First-principles data

* orthorhombic Y6In5Sn (space group Immm): r2SCAN heat of formation -0.60 eV/atom
* Ca3NiZn (space group C2/m): r2SCAN unscreened plasma frequency 3.35 eV, root-mean-square Fermi velocity 4.29 ×10⁵ m/s, bulk resistivity × electron mean free path 20.7 ×10⁻¹⁶ Ω m², smallest principal plasma frequency 2.32 eV, maximum Drude plasma frequency 4.28 eV, ρ × λ (best axis) 14.0 ×10⁻¹⁶ Ω m²
* hexagonal Mg3Ru2CuSn3 (space group P-62m): r2SCAN imaginary part of the interband dielectric function at 0.5 eV 40, imaginary part of the interband dielectric function at 0.75 eV 47, imaginary part of the interband dielectric function at 1 eV 29, imaginary part of the interband dielectric function at 1.25 eV 18, imaginary part of the interband dielectric function at 1.5 eV 20, imaginary part of the interband dielectric function at 2 eV 16
* cubic VMnFeSi (space group F-43m): r2SCAN PDOS(EF) of vanadium 3d orbitals per eV per atom of V 0.080, PDOS(EF) of manganese 3d orbitals per eV per atom of Mn 0.083, PDOS(EF) of iron 3d orbitals per eV per atom of Fe 0.082, PDOS(EF) of silicon 3p orbitals per eV per atom of Si 0.002